DFT results

compound & case & method & remark & stable charge across the gap of monolayer WS2 [e] \\
\hline
H at an interstitial site near the interface between the WS$_{2}$ monolayer and its amorphous HfO$_{2}$ overlayer & 0.4 Å into the monolayer WS2 from interface 2, bonded to 1 O at charge +1, bonded to 1 Hf at charge -1 & r2SCAN+rVV10 & one site in one model; shallow levels aren't counted & 1 \\